DFT results

Hf3AlO (Cmcm) by DFT-r2SCAN => bulk modulus 159 GPa
Cu2InGaTe4 (I-4, no. 82) by DFT-r2SCAN => formation energy -0.4 eV per atom
Ni3PtSi4 (P21/m, no. 11) by DFT-r2SCAN => density 7.89 g/cm³, energy above competing phases 6 meV/atom, cohesive energy 5.32 eV/atom, states at Fermi level 0.27 per eV per atom
NiRh2Te4 (C2/m, no. 12) by DFT-r2SCAN => shear modulus 37 GPa, Young's modulus 96 GPa
La3Al2O7 (I4/mmm, no. 139) by DFT-r2SCAN => shear modulus 107 GPa, Young's modulus 271 GPa
ScZr9Al2 (P4/mmm, no. 123) by DFT-r2SCAN (remark: the crystal is unstable) => energy given off on taking up H2 3.00 eV per molecule
Cu2Al6O5(BO3)4 (Cm) by DFT-r2SCAN => volume 11 Å³ per atom
HoFe2Al (R-3m) by DFT-r2SCAN => formation energy -0.2 eV per atom
Mg2Si5N8 (Pmn21, no. 31) by DFT-r2SCAN => bulk modulus 191 GPa
MgFeCr4O8 (F-43m, no. 216) by r2SCAN+U => formation energy -2.4 eV per atom
Mg3Ga2Se6 (R3) by r2SCAN+rVV10 => volume 26 Å³ per atom
LiIn3As2S2(114) surface (P-4m2, no. 115) by r2SCAN+rVV10 => surface energy 0.6 J/m²